Computed values

formula & space group & functional & remark & TiBi–TiSb mixing energy (P213 endmembers as reference) [meV/atom] \\
\hline
Ti2BiSb & P21 & DFT-LDA & doubtful: it includes the strain energy of another functional's geometry & 8.486 \\
Ti$_4$Bi$_3$Sb & R3 & vdW-DF-C09 & doubtful: it includes the strain energy of another functional's geometry & 5.093 \\